According to PET-OMAD-S+D3(BJ) (machine-learned potential), monoclinic BiSbSeTe₂ [P2/m] (+0.75% uniaxial strain along [010]) has a lowest optical phonon at the zone centre (negative if imaginary) of 48.05 cm⁻¹.